crystal & symmetry & method & remark & frequency of the highest optical mode at Γ with LO–TO splitting [1/cm] & observed \\
\hline
Si-I & - & optB86b-vdW & the same as without the splitting, since it has no polar mode & 506 & zone-centre LO phonon 64 meV (298 K) \\
tetragonal EuPd$_2$Si$_2$ & I4/mmm & PBE & the same as without the splitting, since it is a metal in PBE & 354 & - \\